| formula | symmetry | case | theory | remark | result |
|---|---|---|---|---|---|
| YBi2ScO8 | C2/c | - | r2SCAN+rVV10 | - | bulk elastic modulus 140 GPa |
| Cs₃KLi₂(PO₄)₂ | P2₁/m, #11 | - | r2SCAN | - | elongation of the Wulff shape 1.14; degree of flatness of the equilibrium particle shape 2.35; percentage of total facet area from the dominant form in the equilibrium morphology 57 %; average surface energy γ_avg of the Wulff particle 0.23 J m-2; E_form (5 nm NP) -2.410 eV atom⁻¹; sphericity of the equilibrium crystal shape 0.75 |
| barium mercury niobium oxide (Ba₃HgNb₂O₉) | P3̄m1, #164 | (101̄2) surface plane | r2SCAN | may be polar | surface energy 1.05 J m-2 |
| Mn₃GeC (310) | Pm3̄m, #221 | - | r2SCAN | - | surface energy 1.53 J m-2 |
| Be₇PbGe₈P₁₆ | P4̄, #81 | - | r2SCANh | - | calculated bandgap 0.00 eV |
| chalcopyrite MgSnP₂ (211) | - | - | r2SCAN | - | surface energy 0.88 J m-2 |
| Ra2InPaO6 | P4/mmm | - | r2SCAN | - | calculated bandgap 3.02 eV |
| Gd2TiO5 | C2/c | - | HSE06 | - | largest local moment 6.84 Bohr magnetons; magnetization 0.00 T; energy advantage of parallel spin alignment over the best alternative arrangement -1 meV per magnetic atom |
| KTi₂O₂N | P6₃/mmc, #194 | - | r2SCAN | - | bulk elastic modulus 167 GPa |
| Tl₂CS₃ (thallium(I) trithiocarbonate) | C2/c, #15 | (312̄) surface plane | r2SCAN+rVV10 | - | surface energy 0.30 J m-2 |
| lead mercury sulfide (PbHgS₂) | R3̄m, #166 | neutral Pb vacancy defect (VPb), Pb-rich limit | r2SCAN+rVV10 | - | formation energy 1.68 eV |
| Ge₄Si₄B₉As₈N₉ | P3m1, #156 | - | r2SCAN | - | formation energy -0.76 eV atom⁻¹ |